Calculated properties

According to r²SCANh, Y3ThH6 (yttrium thorium hydride) (#166) has a first-stage gravimetric H2 release capacity of 1.20 %.
According to r²SCANh, NaGaH4 (I41/amd) has a first-stage gravimetric H2 release capacity of 2.08 %.
At the r²SCANh level, PrY2H6 (praseodymium yttrium hydride) (#71) shows a first-stage gravimetric H2 release capacity of 0.62 %.
At the DFT-r2SCAN level, NaRuAlH6 (sodium ruthenium aluminum hydride) (#216) shows a first-stage gravimetric H2 release capacity of 2.35 %.
According to DFT-r2SCAN, Li3CoH6 (lithium cobalt hydride) (#12) has a first-stage gravimetric H2 release capacity of 3.52 %.
At the DFT-r2SCAN level, Sr2CaH6 (strontium calcium hydride) (#189) shows a first-stage gravimetric H2 release capacity of 2.73 %.